Calculated properties

[PBE] SrPbO₂ (space group P4/mmm, No. 123): ΔEf = -1.87 eV/atom
[r2SCAN] Zr4TiO10 (space group Immm): ΔEf = -3.54 eV/atom
[PBE] K2Sr8Si3S5 (space group Fmm2): ΔEf = -1.00 eV/atom
[SevenNet-l3i5 (machine-learned potential)] NaAuF₄ (space group I4/mcm, No. 140): ΔEf = -1.75 eV/atom
[LDA] InGa₂P₃ (space group P6₃mc, No. 186): ΔEf = -0.32 eV/atom
[PBE] Zn4SSe2Te (space group P3m1): ΔEf = -0.63 eV/atom
[optB88-vdW] YGaN₂ (space group R3̄m, No. 166): ΔEf = -1.01 eV/atom
[SevenNet-l3i5 (machine-learned potential)] RhCoPt₂ (space group C2/m, No. 12): ΔEf = -0.02 eV/atom
[PBE] HoReFe₁₁ (space group Imm2, No. 44): ΔEf = -0.03 eV/atom
[PBEsol] LaC₆ (space group P6₃/mmc, No. 194) (remark: doubtful): ΔEf = -0.19 eV/atom
[PBE+U] CuCoF3 (space group R-3c): ΔEf = -1.81 eV/atom
[r²SCAN+rVV10] ordered MoSe₁.₅Te₀.₅ (space group P3m1, No. 156) (remark: doubtful: it includes the strain energy of another functional's geometry): ΔEf = -0.61 eV/atom
[LDA] Ca₂FeSnO₆ (space group P4/mmm, No. 123) (remark: doubtful: it includes the strain energy of another functional's geometry): ΔEf = -2.46 eV/atom
[MACE-MPA-0 (machine-learned potential)] KVSe₂ (space group C2/c, No. 15) (remark: doubtful: it relaxed to a cell whose proportions differ from the given one's by over 8%): ΔEf = -0.94 eV/atom
[r2SCAN] NaLuS₂ (space group R3̄m, No. 166) (remark: doubtful: it includes the strain energy of another functional's geometry): ΔEf = -2.13 eV/atom
[PBEsol] GaP (space group Pa-3): ΔEf = -0.25 eV/atom; vs experimental value: GaP (sphalerite, F-43m): formation enthalpy = -24.8 kcal/mol (298 K, from cell with red phosphorus, emf)
[r2SCAN] BaSrHfZrO₆ (space group Pmmm, No. 47): ΔEf = -3.60 eV/atom
[PET-OMat-S+D3(BJ) (machine-learned potential)] MoSeTe (space group P6̄m2, No. 187): ΔEf = -0.46 eV/atom
[PBEsol] HgBa2Ca2Cu3O8 (space group P4/mmm): ΔEf = -1.78 eV/atom
[SevenNet-l3i5 (machine-learned potential)] AgCu₂In (space group Pm, No. 6): ΔEf = 0.02 eV/atom
[r²SCAN+SOC] Sr₃SiS (space group P3m1, No. 156) (remark: doubtful: it includes the strain energy of another functional's geometry): ΔEf = -0.91 eV/atom
[PBE] Ca2TiTaO6 (space group P4/mmm): ΔEf = -3.09 eV/atom
[PBEsol] CdGeAs4N2 (space group P-6m2): ΔEf = 0.50 eV/atom
[r2SCAN] In₂CO₃ (space group P6₃/mcm, No. 193): ΔEf = -1.05 eV/atom
[PBEsol] RuPt₂Ni₃Si₆ (space group P4mm, No. 99): ΔEf = -0.56 eV/atom
[PBE] LuNi2B (space group P6222): ΔEf = -0.56 eV/atom
[r²SCAN+rVV10] Mg2LiPd3In2 (space group P-4m2) (remark: doubtful: it includes the strain energy of another functional's geometry): ΔEf = -0.61 eV/atom
[PET-OMat-S (machine-learned potential)] HgSnSTe (space group Amm2, No. 38) (remark: doubtful: it includes the strain energy of another functional's geometry): ΔEf = -0.13 eV/atom
[PBE+D3(BJ)] Mg4CdSe5 (space group R3m): ΔEf = -1.11 eV/atom
[PET-OMAD-S+D3(BJ) (machine-learned potential)] Y2ScGaN4 (space group Cm): ΔEf = -1.53 eV/atom
[r2SCAN] Nb₃TiO₈ (space group Cmmm, No. 65): ΔEf = -2.90 eV/atom
[LDA] β-MgCl2 (space group P-3m1): ΔEf = -2.16 eV/atom; vs experimental value: MgCl2 (chloromagnesite, R-3m): formation enthalpy = -153.28 kcal/mol